First-principles data

| Crystal | Space group | Method | Debye velocity vD [km s⁻¹] | Maximum speed of sound in any direction [km s⁻¹] | min. single-crystal sound speed (all directions) [km s⁻¹] | Polycrystalline acoustic impedance [MRayl] | Amorphous limit of the lattice thermal conductivity at 300 K from the Cahill model [W/m·K] |
|---|---|---|---|---|---|---|---|
| lime (CaO) | - | r2SCAN | 5.45 | 8.29 | 4.85 | 27.7 | 1.33 |
| PtSiS | P213 | r2SCAN+rVV10 | 3.63 | 6.20 | 2.96 | 50.3 | 0.94 |
| GeB2O5 | C2 | r2SCAN | 5.26 | 8.39 | 3.75 | 27.9 | 1.54 |
| monoclinic Y₂MnO₅ | C2/m, #12 | r2SCAN | 3.97 | 7.81 | 2.34 | 34.9 | 1.17 |
| Tl2VO3 | P21/m | r2SCAN+U | 1.52 | 3.38 | 0.85 | 19.9 | 0.42 |
| NiMn(BO3)2 | R-3 | r2SCAN+U | 5.38 | 9.87 | 4.09 | 38.5 | 1.68 |
| trigonal Ta₂V₄O₉ | P3̄c1, #165 | r2SCAN+U | 3.51 | 6.41 | 2.93 | 43.4 | 1.16 |
| delafossite CuAlO₂ | R3̄m, #166 | r2SCAN | 4.48 | 10.79 | 2.85 | 39.7 | 1.45 |
| triclinic Al₂Si₂O₇ | P1̄, #2 | r2SCAN | 5.79 | 10.51 | 4.45 | 29.6 | 1.57 |
| trigonal KZr₂Ni₂BiSb₂ | P3m1, #156 | r2SCAN | 2.44 | 4.45 | 1.88 | 25.8 | 0.52 |
| hexagonal Mg₄NiO₅ | P6₃/mmc, #194 | r2SCAN+U | 6.01 | 9.41 | 5.13 | 38.0 | 1.68 |
| orthorhombic WMoTe₂S₂ | Pmc2₁, #26 | r2SCAN+rVV10 | 2.27 | 4.87 | 1.57 | 28.3 | 0.56 |
| tetragonal MgMnTeO₆ | P4₂nm, #102 | r2SCAN | 4.95 | 8.84 | 2.92 | 43.2 | 1.48 |
| triclinic CuPt₂TiO₇ | P1̄, #2 | r2SCAN+U | 3.15 | 6.46 | 2.16 | 48.8 | 1.11 |
| La5NdAl6O18 | P321 | r2SCAN | 4.59 | 8.01 | 3.25 | 48.3 | 1.39 |
| ζ-V₂O₅ | C2/m, #12 | r2SCAN+U | 3.50 | 8.66 | 2.37 | 19.9 | 1.10 |